Formula; Space group; Case; Method; Result; experiment
triclinic TiLaSbS6; P-1; -; r2SCAN+rVV10; "density 4.01 g/cm³; energy above competing phases 85 meV/atom; cohesive energy 4.62 eV/atom"; -
monoclinic MgPtMoO6 (magnesium platinum molybdenum oxide); P21/m; -; r²SCAN; calculated least direct gap 0.98 eV; -
cubic Zr-Ir-Zn compound Zr3Ir4Zn; Im-3m; (110) surface; r²SCAN; surface energy 1.40 J/m2; -
monoclinic CaMg9V5O15 (calcium magnesium vanadium oxide); Cm; -; r2SCAN+U; "shear modulus 119 GPa; Young's modulus 289 GPa"; -
monoclinic Mg2ZrO4 (magnesium zirconium oxide); C2/c; -; r²SCAN; magnetic moment 0.00 μB/atom; -
Heusler GaMnCo2; Fm-3m; -; r²SCAN; "largest atomic moment 2.95 μB; magnetisation 1.12 T; size of the spin polarisation at Fermi level 20 %; lead of parallel spins over the best other order 26 meV per magnetic atom"; ordered moment = 3 μB (L21, for Mn), saturation moment per atom = 1 μB (cubic Heusler)
hexagonal Ni2InSb3 (nickel indium antimonide); P-6m2; -; r2SCAN+rVV10; "density 7.90 g/cm³; energy above competing phases 238 meV/atom; cohesive energy 3.49 eV/atom; states at Fermi level 0.62 per eV per atom"; -
tetragonal Mn-Co-Al compound MnCoAl2; I4/mmm; -; r²SCAN; "gain of a spin spiral over the lowest collinear order 0.0 meV per magnetic atom; twist of the spin spiral 0 ° per nm; angle from collinear of the spiral's nearest spins that turn 0.00 °; share of a twist's cost that competing couplings take away 50 %"; -